First-principles data

| compound | space group | system | method | remark | result |
|---|---|---|---|---|---|
| ZrC (100)–1L SnO interface | - | - | r2SCAN+rVV10 with HSE06 band edges | this method failed a lab check: a barrier's change between two contacts, against spectra | electron barrier 1.90 eV; hole barrier 2.09 eV |
| NiSb on ZnS(110) | - | - | r2SCAN with HSE06 band edges | this method failed a lab check: a barrier's change between two contacts on one III–V crystal; this method failed a lab check: a barrier's change between two nitrides or other such compounds on Si or Ge | electron barrier 1.55 eV; hole barrier 1.81 eV |
| MgO (100) (Fm$\bar{3}$m) deposited on NiF$_2$ (100) (P4$_2$/mnm) | - | - | r2SCAN+rVV10 | - | work of separation 1.32 J/m²; shortest distance across 1.96 Å; interface dipole -0.979 eV |
| YN (100) (Fm$\bar{3}$m)/ScAlN$_2$ (010) (Pmc2$_1$) [wurtzite (10-10)] | - | - | r2SCAN+rVV10 with HSE06 band edges | - | valence offset (film less substrate) 0.530 eV; conduction offset (film less substrate) -2.62 eV |
| PdSi (011) (Pnma) deposited on NaI (100) (Fm$\bar{3}$m) | - | - | r2SCAN+rVV10 | this method failed a lab check: work of separation | work of separation 0.357 J/m² |
| Ar (100) (Fm$\bar{3}$m) deposited on HfO$_2$ (100) (Pca2$_1$) | - | - | r2SCAN+rVV10 | - | work of separation 0.205 J/m²; shortest distance across 3.42 Å; interface dipole -0.424 eV |
| AuCa electrode on a-HfSiO$_4$ | - | - | r2SCAN | a learned potential made the glass | work function of the parted electrode 2.71 eV; unrelaxed work of separation 1.91 J/m² |
| Li$_3$PO$_4$ (101) (Pnma) deposited on LiRhO$_2$ (10$\bar{1}$4) (R$\bar{3}$m) | - | - | r2SCAN+rVV10 | - | work of separation 1.19 J/m²; shortest distance across 1.89 Å; interface dipole -0.468 eV |
| Ta$_2$Te$_3$ (20$\bar{1}$) (C2/m) deposited on NaBr (110) (Fm$\bar{3}$m) | - | - | r2SCAN+rVV10 | - | shortest distance across 3.16 Å; interface dipole 0.0333 eV |
| Pnma BaCl2(001) on Cmce FeSi2(010) | - | - | r2SCAN+rVV10 | - | work of separation 0.582 J/m²; shortest distance across 2.30 Å; interface dipole -1.39 eV |
| P42/mnm SnO2(100) on F-43m ZnSe(110) | - | - | r2SCAN+rVV10 | - | work of separation 0.555 J/m²; shortest distance across 1.99 Å; interface dipole 0.671 eV |
| Au (111) (Fm$\bar{3}$m) deposited on CuPN$_2$ (110) (I$\bar{4}$2d) | - | - | r2SCAN+rVV10 with HSE06 band edges | this method failed a lab check: a barrier's change between two metals on one substrate | electron barrier 2.10 eV; hole barrier 1.19 eV |
| FeRh (100) (Pm$\bar{3}$m) deposited on NaBr (100) (Fm$\bar{3}$m) | - | - | r2SCAN+rVV10 | - | shortest distance across 2.88 Å; interface dipole 1.53 eV |
| NH$_4$NaLi$_2$Lu$_3$Be$_2$F$_{17}$ | R3 | - | HSE06 | - | calculated least direct gap 9.07 eV |
| ZrC on GaP(110) | - | - | r2SCAN | - | interface energy 0.911 J/m² |
| SrF$_2$ (111) (Fm$\bar{3}$m)/CdBr$_2$ (0001) (P6$_3$mc) [4H polytype] | - | - | r2SCAN+rVV10 with HSE06 band edges | - | valence offset (film less substrate) -1.43 eV; conduction offset (film less substrate) 3.75 eV |
| MoSi$_2$ (001) (I4/mmm) deposited on KCl (100) (Fm$\bar{3}$m) | - | - | r2SCAN+rVV10 | - | shortest distance across 3.78 Å; interface dipole 0.448 eV |
| HfTi3Fe4Sb4 | Pm | - | r2SCAN | - | shear modulus 45 GPa; Young's modulus 119 GPa |
| NaLiSrSiO$_4$ | I$\bar{4}$ | - | PBE0 | - | band gap by PBE0 7.13 eV |
| In$_2$O$_3$ (110) (Ia$\bar{3}$)/Y$_2$O$_3$ (110) (Ia$\bar{3}$) | - | - | r2SCAN+rVV10 with HSE06 band edges | - | valence offset (film less substrate) 0.162 eV; conduction offset (film less substrate) -2.91 eV |
| ZrSb | P63/mmc | - | r2SCAN | - | net moment 0.00 μB/atom |
| bilayer with PtSTe on top of PtTe$_2$ | - | - | HSE06 with r2SCAN's spin-orbit shift | - | calculated lower sheet's gap 0.646 eV; calculated upper sheet's gap 1.23 eV |
| scandium phosphide Sc$_3$P | Pnma | (111)-oriented surface | r2SCAN | - | work function 3.05 eV |
| LuPO$_4$ (100) (I4$_1$/amd) deposited on HfSiO$_4$ (100) (I4$_1$/amd) | - | - | r2SCAN+rVV10 | - | work of separation 2.37 J/m²; shortest distance across 2.16 Å; interface dipole -0.331 eV |